Task: estimate the HSE06+D3 result for AgCu2PSe4 (I-42m).
Answer: total magnetic moment per atom 0.00 μB/atom

Task: estimate the r2SCAN meta-GGA result for Zr2CO (R-3m).
Answer: total magnetic moment per atom 0.00 μB/atom

Q: What does r2SCAN meta-GGA give for Bi1 Ga1 O3 (Amm2, no. 38)?
A: The total magnetic moment per atom is 0.00 μB/atom.

Q: What does r²SCAN+rVV10 give for (OF2)(CF4) (Cm)?
A: The total magnetic moment per atom is 0.00 μB/atom.

Task: estimate the r2SCAN meta-GGA result for PtO (P42/mmc).
Answer: total magnetic moment per atom 0.00 μB/atom

Task: estimate the r2SCAN meta-GGA result for Be2 N3 Nb1 (Cc, no. 9).
Answer: total magnetic moment per atom 0.00 μB/atom

Q: What does r2SCAN meta-GGA give for Dy2 O4 Sr1 (Pnma, no. 62) (remark: 4f moments left out)?
A: The total magnetic moment per atom is 0.00 μB/atom.

Q: What does r²SCAN+rVV10 give for (O2)SbF6 (C2/m) (remark: the magnetic order is undecided)?
A: The total magnetic moment per atom is 0.11 μB/atom.

Q: What does r2SCAN meta-GGA give for Ga2 O5 Zn2 (Imm2, no. 44)?
A: The total magnetic moment per atom is 0.00 μB/atom.

Q: What does r²SCAN+U give for LaMoO4 (C2/c)?
A: The total magnetic moment per atom is 0.00 μB/atom.

Q: What does r2SCAN meta-GGA give for Al6 Ga6 Nd4 Pd1 (Im-3m, no. 229) (remark: 4f moments left out)?
A: The total magnetic moment per atom is 0.00 μB/atom.

Q: What does r2SCAN meta-GGA give for Cd1 Cu1 Sc1 Te4 Tl2 (Cm, no. 8)?
A: The total magnetic moment per atom is 0.00 μB/atom.